We ran r2SCAN meta-GGA on CaScPt (Pnma) and found that its volume per atom is 23.3 A^3/atom. When Au4NiZn5 (P4/mmm) is calculated with r2SCAN meta-GGA, the distance between the nearest nickel and zinc atoms is 2.51 Å and the distance between the nearest gold and zinc atoms is 2.71 Å.